DFT results

Sr2AgHg (Amm2, No. 38); DFT (PBEsol); theoretical band gap Eg: 0.00 eV
Al7Sn3 (C2/m, No. 12); DFT (PBEsol) (remark: doubtful); density of states within about 0.2 eV of the Fermi energy: 0.414 states/eV per atom
ordered PbSe0.8Te0.2 (R3m, No. 160); DFT (r2SCAN); theoretical minimum vertical band gap: 1.429 eV
ordered ZnS0.25Se0.75 (Cm, No. 8), ε_biax = -1% in the (001) plane; DFT (PBEsol); average volume per atom: 21.3 Å³ per atom